Hf$_{6}$WZn$_{5}$ (Cmmm) by DFT-r2SCAN → 5d-projected electron count per Hf site in the occupied bands 3.4, E$_{F}$-referenced center of mass of the occupied Hf 5d partial DOS -1.89 eV, 5d-projected electron count per W site in the occupied bands 5.3, E$_{F}$-referenced center of mass of the occupied W 5d partial DOS -1.58 eV, 3d-projected electron count per Zn site in the occupied bands 9.9, E$_{F}$-referenced center of mass of the occupied Zn 3d partial DOS -7.22 eV
Ag$_{3}$Te (I4/mmm) by DFT-r2SCAN → 4d-projected electron count per Ag site in the occupied bands 9.9, E$_{F}$-referenced center of mass of the occupied Ag 4d partial DOS -5.02 eV, 5s-projected electron count per Te site in the occupied bands 1.9, E$_{F}$-referenced center of mass of the occupied Te 5s partial DOS -12.09 eV, 5p-projected electron count per Te site in the occupied bands 4.7, E$_{F}$-referenced center of mass of the occupied Te 5p partial DOS -3.89 eV